1. ScHf2Pt3 in Pmmn: r2SCAN meta-GGA EFG tensor eigenvalue Vzz for Hf -3.04 ×10²¹ V/m², (Vxx − Vyy)/Vzz at the Hf site 0.40
2. C14H8Mn2N2O10 in P2_1/c: r2SCAN+SOC MAE density 0.020 MJ/m³, magnetic anisotropy energy (MAE) 0.023 meV per magnetic atom
3. PtSi3P2 in P1, CB electrons: HSE06+SOC peak thermoelectric power factor per relaxation time at 600 K for a thermopower magnitude of 100 μV/K or more 42 ×10¹⁰ W/(m K² s)
4. Ru9Zn7Sb8 in Fm-3m, neutral vacant antimony site, site 8c at 0.25 0.25 0.25, Sb-rich: r2SCAN meta-GGA (remark: ends as Ru on Sb's site, 4.9 Å from a vacancy of Ru) formation enthalpy 1.96 eV
5. RbLuNiS3 in P2_1/m: r2SCAN+rVV10 shifted to the HSE06 gap absorption coefficient at 589 nm from direct transitions 5.3 per μm
6. Pd5Au2Zn in I4/mmm, 197Au Mössbauer spectrum: r2SCAN meta-GGA QS(Au) 0.97 mm/s, EFG tensor eigenvalue Vzz for Au 8.89 ×10²¹ V/m², (Vxx − Vyy)/Vzz at the Au site 0.43
7. Ti5Mn4Ga in P4/mmm: r2SCAN meta-GGA E_above_hull 9 meV atom⁻¹
8. IrPt2Zn4 in Cmmm, 193Ir Mössbauer spectrum: r2SCAN meta-GGA QS(Ir) -2.12 mm/s, EFG tensor eigenvalue Vzz for Ir -12.7 ×10²¹ V/m², (Vxx − Vyy)/Vzz at the Ir site 0.71
9. Ag2ZnSnTeS3 in Cm: r2SCAN+SOC (remark: The undoped crystal's own electrons and holes change the coefficient by 10 μV/K or more up to 10¹⁹ per cm³ at 600 K and up to 10²⁰ at 900 K, and the second set's often at heavier doping and lower temperature too. Those values, of which some even have their sign reversed, hang on the gap, and on giving electrons and holes the same relaxation time. r2SCAN usually makes a gap too narrow. HSE06 gives these bands a gap of 0.89 eV) σ/τ (undoped, 900 K) 1.0 ×10¹⁸ per Ω m s
10. Ag2CdSnSeS3 in Cm: r2SCAN+rVV10 1D u_rms(Ag) at 0 K 0.061 Å, 1D u_rms(Cd) at 0 K 0.050 Å, 1D u_rms(Sn) at 0 K 0.041 Å, 1D u_rms(Se) at 0 K 0.050 Å, 1D u_rms(S) at 0 K 0.057 Å
11. La2Co2SnC in Immm: r2SCAN+SOC m_orb(La) for M ∥ b -0.006 μB, m_orb(Sn) for M ∥ b 0.001 μB, mL(La) with spins along the a direction -0.007 μB, mL(Sn) with spins along the a direction 0.003 μB
12. W2TeSeS2 in P3m1: r2SCAN+rVV10 electronic DOS g(EF) 0.05 per eV per atom, Sommerfeld parameter γ from the bare DOS at EF 0.72 mJ/(mol K²)